Calculated properties

1. a-Al₂O₃-coated a-SiO₂, Al atom (bonded to 3 O at 1.79 to 1.89 Å and 1 Al at 2.73 Å; 1.5 Å from the defect's centre; 2.1 Å into the amorphous Al2O3 from the interface) at an O vacancy (charge 0; 2.6 Å into the amorphous Al2O3 from the interface) in a stack: HSE06 ΔSCF (remark: atoms' shifts narrowly missed their lab check; one small model of the interface; the frozen core made Al's shifts 12% off in test molecules) E_B(Al 2p, with defect) − E_B(Al 2p, same atom without defect) -0.97 eV
2. α-aluminium oxide in R-3c, rhombohedral, Ag interstitial defect, charge 0, spin 1/2, about C3 symmetry, nucleus: Al with 3 O at 1.78 Å and 1 Ag at 2.17 Å, with the most spin: PBEsol on HSE06 geometries (remark: this charge is never the stable one; the isotropic part lacks core polarization) isotropic component of the aluminum-27 hyperfine interaction 1015 MHz, axial part b of the aluminum-27 hyperfine interaction (A∥ = A_iso + 2b) 26.3 MHz
3. bare β-Si₃N₄ (0001) surface, C atom (in C3H7O; bonded to H, O and 2 C) of reacted AlMe2(OiPr) (split into Al (on N), 2 × CH3 (on Si) and C3H7O (on Si)), coverage 0.67 per nm²: HSE06 ΔSCF on r2SCAN+rVV10 geometries (remark: its lab check passed, but had no case like this; the surface is metastable, as it has a lower form; other products may be lower) E_B(C 1s) (adsorbate-free surface E_vac = 0, calibrated to one experimental line) 292.25 eV
4. aluminum and tantalum co-doped o-Hf₀.₅Zr₀.₅O₂ (Pbcn), dopant contents 6.25% Al and 6.25% Ta of cation sites, clamped to the polar phase's (001) plane at -2% biaxial strain, in its own lowest orientation, one quasi-random Hf14Zr14Al2Ta2O64 cell: r2SCAN+rVV10 (remark: not checked against measurements) pseudocubic short-axis length 4.898 Å, b_pc (a_pc ≤ b_pc ≤ c_pc) 5.147 Å, pseudocubic long-axis length 5.644 Å
5. orthorhombic Sb2Se3 in Pnma, interstitial Ni: HSE06 (remark: a lower state may be missing; less sure for a partly filled d or f shell; a charge may not be stable; this method missed its lab check) charge-state transition level (+3/+1) referenced to the VBM 0.10 eV, charge-state transition level (+3/+1) under the CBM 1.34 eV
6. second transition state for breaking the Si-O bond between Si(CH₃)(OH)₂ and OSiH₃ with H₃PO₄ in aqueous solution, in a cluster model of a low-k organosilicate, 4 further explicit waters, etchant at 1 mol/L, associative path; at this point: Si-O breaks and H transfer: B3LYP-D4/C-PCM length of the Si–O bond to the leaving group 1.952 Å, imaginary frequency magnitude 735 cm⁻¹
7. bond scission Si₃H₈* → SiH₃SiH₂SiH₂* + H* on Ni/Si-terminated NiSi(111) bearing 1.9 coadsorbed dimethylaminopropoxide (dmap) per nm², 1.54 nm² cell, dmap: 1-dimethylamino-2-propoxide: RPBE//rev-vdW-DF2 (remark: the layer rearranges into a lower form than its reference; the layer has a lower arrangement that the search missed; getting through the layer probably has a higher barrier; no saddle, as the path falls straight to the products) highest energy on the proposed pathway, referenced to products adsorbed on separate slabs 1.82 eV
8. a Si dangling bond (backed by two Si and one O) near the interface of Al2O3 on Si(001), 0.6 Å into the Si from interface 1, the upper (001) face of Si against Al2O3, total charge 0, reaction: Si-H → bare Si + H on a nearby anion: r²SCAN (remark: one path at one site in one model; the same calculation in HSE06 missed its lab check) forward energy barrier 1.92 eV
9. α-cristobalite SiO₂(101) surface with 4.9 single silanols/nm², etch step (*CH2)SiF3 + HF(g) + NH3(g) → *CH3 + NH3(g) + SiF4(g) (HF breaking the last Si-C back bond, with NH3 as the proton's relay), 1.63 nm² cell: RPBE//r2SCAN+rVV10 (remark: not checked against measurements) ΔE_rxn with reactants and products at infinite separation -1.28 eV, reaction energy E_rxn (separated reactants to separated products, best of the sites sampled) -1.28 eV, reaction energy from separated reactants to adsorbed products -1.10 eV, ΔE for desorbing both volatile reaction products -0.17 eV
10. Si(100)-(2×1), with one F on each dimer atom, O atom (in O2Ru; bonded to Ru, and to Si of the surface) of reacted RuO4 (split into O2Ru (on Si) and 2 × O (on Si)), coverage 0.85 per nm²: r2SCAN ΔSCF on r2SCAN+rVV10 geometries (remark: its lab check passed, but had no case like this; other products may be lower; less sure, as electrons probably drifted into a level that the hole pulls down) E_B(O 1s) (adsorbate-free surface E_vac = 0, calibrated to one experimental line) 537.00 eV
11. zinc-blende GaP in F-43m, Mg on Ga's site next to Zn on Ga's site, charge -1, spin 1/2, about Cs symmetry, nucleus: P with 4 Ga at 2.36 to 2.37 Å, 7.54 Å from the atom with the most spin: DD-PBE0 on HSE06 geometries (remark: probably depends on the cell's size) local spin population from Voronoi analysis 0.030 electrons
12. In-Ga-Zn oxide (amorphous, 10:1:1 metal atomic ratio), In atom (bonded to 5 O; 3.13 Å from the defect) at interstitial H (charge -1; as H on metal; nearest metals Zn at 1.9 Å, Ga at 2.0 Å, In at 2.1 Å, In at 3.1 Å and In at 3.1 Å): LAK on r2SCAN geometries (remark: such values missed their lab check, which had only other elements; a learned potential made the glass; usually not the lowest form at this charge) ¹¹⁵In quadrupolar coupling constant C_Q -363 MHz
13. ordered Hf₀.₅Zr₀.₅O₂ in Pc, monoclinic, H interstitial defect paired with a substitutional Y impurity at the Zr site, net spin 0 μB at charge 0 and 1 μB at charge -1: HSE06 (remark: one charge is never the lowest (negative U)) generalized coordinate change ΔQ, charge states 0/-1 2.00 amu^½ Å, largest atom displacement on changing charge state, 0/-1 0.44 Å
14. ordered Ga₀.₈₇₅Al₀.₁₂₅As in F-43m, cubic, substitutional Fe impurity at the Ga site, an ordered alloy, on the 24g site with 4 As neighbours at a mean 2.46 Å: DD-RSH-CAM closest iron–arsenic distance, charge state 0 2.47 Å, displacement of Fe from the lattice site in charge state 0 0.02 Å, closest iron–arsenic distance, charge state -1 2.49 Å, displacement of Fe from the lattice site in charge state -1 0.03 Å
15. initially bare rutile GeO2(110), after replacing 2.8 O per nm² by S, reaction O(surface) + 1/2 S2(g) → S(surface) + 1/2 O2(g), 1.07 nm² cell: RPBE//r2SCAN+rVV10 (remark: not checked against measurements; sensitive to the slab's thickness) cumulative average reaction energy up to this coverage, starting from zero 1.84 eV
16. amorphous ternary oxide containing indium and gallium in a mole ratio of 2 to 1, H atom (of a hydroxyl; nearest O at 0.985 and 1.84 Å; its O has In at 2.13 Å (which has 6 O), In at 2.16 Å (6 O)) at interstitial H (charge +1; as a hydroxyl; nearest metals In at 2.5 Å, In at 2.6 Å, In at 2.7 Å, In at 2.7 Å and Ga at 3.2 Å): LAK on r2SCAN geometries (remark: such values missed their lab check, which had only other elements; a learned potential made the glass) ²H quadrupole coupling constant C_Q 0.232 MHz, electric field gradient asymmetry parameter 0.05
17. In-Ga-Zn oxide (amorphous, 2:3:1 metal atomic ratio), Ga atom (bonded to 4 O; to 5 O without the defect; 2.19 Å from the defect) at an O vacancy (charge 0; the missing O was bonded to 1 In and 2 Ga; nearest metals Ga at 1.6 Å, In at 1.7 Å, Ga at 2.2 Å, Zn at 2.9 Å and In at 3.1 Å): HSE06 on r2SCAN geometries (remark: such values missed their lab check; a learned potential made the glass) ⁷¹Ga NMR quadrupolar coupling parameter C_Q 27.1 MHz
18. absorbed moisture (a single H2O, molecular or as two -OH groups) in amorphous indium-gallium-zinc oxide with a metal atom ratio of 1:4:1, at a site beside a void where it rests at charge 0 as two hydroxyls, with O bonded to Zn at 2.01 Å, Zn at 2.08 Å, In at 2.17 Å, and O bonded to Ga at 1.98 Å, Ga at 1.98 Å: HISS (remark: a learned potential made the glass; not checked against measurements, and a related check on crystals missed; one site in one model) energy of the hydroxyl pair with respect to the undissociated molecule -0.17 eV
19. formation of SiH(OH)(CH₃)₂ and H₂O from SiH₂(CH₃)₂ and H₂O₂ in aqueous solution, undissociated molecules at 1 mol/L in pure water, no explicit solvent: ωB97M-V/C-PCM//B3LYP-D4 (remark: checked against only a few measurements) Gibbs free energy of reaction at 25 °C -427.7 kJ/mol
20. Si on Ga's site with added H near the interface of Al2SiO5 on GaN(0001), 3.5 Å into the GaN from interface 1, the Ga face, (0001), of GaN against Al2SiO5: r²SCAN (remark: one site in one model; one charge is only metastable; the passivant doesn't stay bonded at the defect; the same calculation in HSE06 missed its lab check) +2/+1 trap level above the GaN valence band edge 2.86 eV
21. bare rutile TiO₂(110), ordered monolayer of the phosphonic acid C11H23O3P (R-PO(OH)2 → RPO3H* + H*, R = undec-10-enyl, H* on a surface anion), 3.49 molecules per nm², 2 per cell: rev-vdW-DF2 (remark: this kind of calculation missed its lab check; sensitive to the slab's thickness; such tilts were far too large; protons moved, so the layer isn't quite the equation's product) average inclination of the tails to the substrate normal 52 deg
22. monoclinic zirconium oxide in P2₁/c, monoclinic, substitutional Y impurity at the Zr site paired with a substitutional C impurity at the O site, charge -1, on the O site with 4 Zr at 2.15 to 2.27 Å, atom: C with 1 O at 1.57 Å, 3 Zr at 2.09 to 2.32 Å and 1 Y at 2.44 Å, part of the defect: HSE06 ΔSCF on r2SCAN geometries (remark: such values missed their lab check) C 1s binding energy minus that of interstitial carbon in charge state +4 -10.03 eV
23. bare MgO(100) surface, C atom (bonded to 3 H and Al; one of 2 alike) of intact adsorbed AlMe2(OiPr), coverage 0.71 per nm²: PBEsol ΔSCF on r2SCAN+rVV10 geometries (remark: not checked against measurements) ΔBE(C 1s) vs. C bonded to 3 H and Al in AlMe2(OiPr)(g) -1.64 eV
24. surface reaction cyclo[CH₂CH₂CH₂CH₂CH₂CH₂CH₂CH]* -> cyclo[CH₂CH₂CH₂CH₂CH₂CH₂CHCH]* + H* on the (001) face of η2-CuAl, Al/Cu-terminated, in the b < c < a setting: rev-vdW-DF2 (remark: not checked against measurements) reaction energy for separately adsorbed reactants and products 0.17 eV
25. the reaction AlH(acac)* → AlH* + acac* on Al-terminated Ni2Al3(10-11), acac: acetylacetonate: rev-vdW-DF2 Al-O bond length in the transition state (breaking bond) 2.00 Å, ν‡ (magnitude of the imaginary frequency, fixed slab) 100 cm⁻¹, net adsorbate charge at the transition state from Bader analysis -2.07 e, E_ZPE(TS) − E_ZPE(IS) -0.05 eV
26. near-interfacial In_i defect in an a-Al₂O₃/a-InGa₃Zn₂O₈ stack, 4.9 Å into the amorphous Al2O3 from interface 2, bonded to 5 O at charge +3, bonded to 2 O at charge +1: HSE06 (remark: one site in one model; one charge is only metastable; includes a wider rearrangement of the stack; the defect moves or rebonds away from this site; this method missed its lab check; includes rebonding) Franck–Condon (vertical) transition level from charge +1 to +2, above E_v of a-InGa₃Zn₂O₈ 1.33 eV, relaxation energy after the vertical transition from charge +1 to +2 1.60 eV, offset ΔQ of the potential energy minima in the configuration coordinate diagram, +2/+1 5.5 amu^½ Å
27. calcium-doped tetragonal Hf₀.₅Zr₀.₅O₂ (space group P42/nmc) with Ca on 6.25% of its cation sites and compensating vacancies on 3.12% of its O sites, clamped to the polar phase's (111) plane at +2% biaxial strain, in its own lowest orientation, one quasi-random Hf15Zr15Ca2O62 cell: LDA (remark: the same calculation in r2SCAN+rVV10 missed its lab check; the tetragonal cell is distorted, and is tetragonal only on average) energy relative to the polar orthorhombic Pca2_1 film -32.0 meV per formula unit
28. rutile SnO2 in P42/mnm, F on O's site next to Ga on Sn's site, in its lowest form at each charge: HSEsol (remark: not checked against measurements) lowest eigenvalue of the elastic dipole tensor in charge state 0 (positive for lattice expansion) -9.8 eV, intermediate eigenvalue of the elastic dipole tensor in charge state 0 (positive for lattice expansion) -7.1 eV, largest eigenvalue of the defect force-dipole tensor at charge 0 (positive when the defect expands the lattice) -0.3 eV
29. HfO₂/SiO₂ on Si(001), model 2, O atom (bonded to 2 Si at 1.63 to 1.64 Å with an angle of 151°; 2.0 Å from the defect's centre; 0.1 Å into the Si from the Si/SiO2 interface at the channel's lower face) at a Si dangling bond (backed by two Si and one O) with added F (charge 0; at the Si/SiO2 interface at the channel's lower face) in a stack: HSE06 ΔSCF (remark: atoms' shifts narrowly missed their lab check; one small model of the interface; includes this model's interface dipole) O 1s core-level shift relative to the mean binding energy inside the defect-free amorphous SiO₂ on the channel's upper face -1.29 eV
30. amorphous In-Zn oxide (In:Zn = 1:2), In atom (bonded to 4 O; to 5 O without the defect; 3.50 Å from the defect) at interstitial H (charge +1; as a hydroxyl; nearest metals In at 2.5 Å, In at 2.5 Å, In at 2.6 Å, In at 2.7 Å and In at 3.5 Å): LAK on r2SCAN geometries (remark: such values missed their lab check, which had only other elements; a learned potential made the glass; includes a lasting rearrangement of the glass) ¹¹⁵In quadrupolar coupling constant C_Q -306 MHz
31. pre-reaction complex of the gas-phase ligand exchange HfHI₃ + BH₃ → HfH₂I₂ + BH₂I, singlet: ωB97X-D3(BJ) d(Hf–I) for the bond broken by the reaction 2.65 Å, Hf-I Mayer bond order (bond broken by the reaction) 1.27, d(B–H) for the bond broken by the reaction 1.26 Å, B-H Mayer bond order (bond broken by the reaction) 0.64, Hf-H bond distance (bond that forms during the reaction) 2.09 Å, Mayer bond order for the hafnium–hydrogen bond established in the course of the reaction 0.31
32. H_i in a-In-Hf-Zn-O (In:Hf:Zn = 3:1:2), 145-atom sample no. 1: HISS (remark: a learned potential made the glass; not checked against measurements) (+1/-1) CTL below the CBM (minimum-energy site for each charge, hydridic H only at -1) -0.02 eV, trap depth below E_C of the (+1/-1) level, with the energetically preferred site taken for each charge 0.34 eV